{"compound": "α-cristobalite SiO2(101) with 4.9 single silanols per nm²", "system": "reaction O-SiHMe(OEt)* + H2O → O-SiHMe(OH)* + EtOH (co-reactant's ligand exchange; following O-H* + SiHMe(OEt)2 → O-SiHMe(OEt)* + EtOH; the grafted Si is bonded to one O of the surface), 1.63 nm² cell", "method": "r2SCAN+rVV10", "remark": "not checked against measurements", "E_ads before reaction (negative = bound) [eV]": -0.79, "reaction energy after byproduct desorption, relative to the separated reactants [eV]": 0.06, "ΔE_rxn (separated reactants → separated products, best site found) [eV]": 0.00, "reaction energy ΔEr before product desorption, referenced to the separated reactants [eV]": -0.80, "desorption energy of the gas-phase product [eV]": 0.86}